{"compound": "YbOBr", "space_group": "P4/nmm", "system": "at 300 K", "method": "r2SCAN+rVV10", "median mean free path of heat carriers [nm]": 11, "median vg (heat carriers) [km/s]": 2.2, "median lifetime of heat-carrying phonons [ps]": 6.0}